Computed values

r2SCAN run on V_OH defect (one H inside an O vacancy) in a-In-Hf-Zn-O with In:Hf:Zn = 3:1:2 (remark: a learned potential made the glass; not checked against measurements) finished: standard deviation over sites of the reaction energy per H of filling the vacancy from H2 gas (charge 0 when empty and +1 when filled, Fermi level at the conduction band minimum) = 0.52 eV, standard deviation over sites of the reaction energy per H of filling the vacancy from H2 gas (charge +2 when empty and +1 when filled, Fermi level at the conduction band minimum) = 0.41 eV